Calculated properties

amorphous phase of InGaZnO4 (270 K/ps quench), O atom (bonded to 1 In and 2 Ga; 2.70 Å from the defect) at an O vacancy (charge +2; the missing O was bonded to 3 In and 1 Ga; nearest metals In at 2.0 Å, In at 2.2 Å, Ga at 2.8 Å, In at 2.8 Å and In at 3.5 Å) / LAK on r2SCAN geometries (remark: such values missed their lab check; a learned potential made the glass; the structure isn't a minimum in HSE06; includes a lasting rearrangement of the glass) / ¹⁷O C_Q 6.07 MHz